First-principles data

Tl4Ga4Se7Te [P3m1]; PBEsol0 (remark: doubtful); calculated energy band gap: 0.6 eV
Y2CoWO6 [R-3], alternating spin-up and spin-down (10-11) planes; DFT-r2SCAN (remark: doubtful: the cells may differ in a second way, such as a distortion that only some of them made, so their differences needn't come from the stated change); V/N: 12 A^3/atom
Hg4S2SeTe [P3m1]; Stillinger-Weber (force field) (remark: without LO-TO splitting); highest optical phonon frequency at Γ: 336 cm⁻¹
Rh4PtSi2 [R-3m]; DFT-PBEsol; elastic stiffness coefficient c33: 235.9 GPa; elastic stiffness coefficient c44: 95.48 GPa; ν_VRH: 0.411; polycrystalline longitudinal sound velocity: 5.032 km/s; transverse wave speed cT in a polycrystalline solid: 1.957 km/s; θD^el: 273.5 K
HfIrIn5 [P4/mmm]; DFT-r2SCAN; calculated energy band gap: 0.0 eV
CoTi2Te4 [C2/m]; N12; DOS near EF (about ±0.2 eV): 0.715 states/eV per atom
Ga2SeS [P-3m1]; HSE06@PBE; calculated energy band gap: 2.1 eV
Pb2ScBiO6 [Fm-3m]; MS2; calculated energy band gap: 2.5 eV
MgSn2O3 [P3m1]; evGW0@PBEsol; calculated Eg^dir: 2.714 eV
RhAu [I4_1/amd], lattice fixed to that of RhNi; DFT-r2SCAN; average nearest-neighbor distance ⟨dNN⟩: 2.557 Å; Au-site bond length averaged over the 12 nearest neighbours: 2.584 Å
CrRh3 [Pm-3m], under biaxial strain of -2% in the (001) plane; DFT-PBEsol; DOS near EF (about ±0.2 eV): 0.885 states/eV per atom; average vF: 5.014 10⁵ m/s; spin polarisation of the electronic states near the Fermi level: 38.71 %; maximum spin magnetic moment on a single atom: 1.593 μB; magneto-crystalline anisotropy energy per atom (positive values indicate an easy axis): 0.005 meV per atom; Ku: 0.059 MJ/m³
Pd4CoNiIn6 [I4/mmm]; HSEsol; calculated energy band gap: 0.0 eV
NaSrHgBi [F-43m], -4.5% biaxial strain in the (001) plane; DFT-HSE06; crystal density: 7.407 g/cc; average nearest-neighbor distance ⟨dNN⟩: 3.362 Å; shortest center-to-vertex distance in the Hg coordination polyhedron: 3.362 Å; longest Hg bond length in the first coordination shell: 3.362 Å; strain along the (001) plane normal: 2.809 %
LiIrS2 [P-3m1]; DFT-HSE06; elastic stiffness coefficient c33: 92.23 GPa; elastic stiffness coefficient c44: 29.46 GPa; ν_VRH: 0.265; polycrystalline longitudinal sound velocity: 4.555 km/s; transverse wave speed cT in a polycrystalline solid: 2.577 km/s; θD^el: 340.3 K
PbHg2ZnTe4 [I-4]; MACE-MPA-0 (machine-learned potential); elastic stiffness coefficient c11: 39.48 GPa; elastic stiffness coefficient c12: 29.19 GPa; elastic stiffness coefficient c13: 29.35 GPa; elastic stiffness coefficient c33: 39.01 GPa; elastic stiffness coefficient c44: -0.43 GPa
WNi3 [Pmmn]; TPSS; calculated energy band gap: 0.0 eV